Task: estimate the DFT-r2SCAN result for Tc2Al in I4/mmm, No. 139.
Answer: formation energy -0.45 eV/atom